He migration by the interstitial mechanism in Co [P63/mmc] (ferromagnetic, in the fastest direction, along [001], under 1 bar of He, as if the solution stayed dilute and no compound formed) was studied in RPBE + harmonic transition-state theory (remark: not checked against measurements; rough, as the barrier is comparable to kT), where its common logarithm of the permeability coefficient in atoms per metre per second at 100 °C equals -48.6, its common logarithm of the permeability coefficient in atoms per metre per second at 400 °C equals -19.7 and its common logarithm of the permeability coefficient in atoms per metre per second at 800 °C equals -6.3.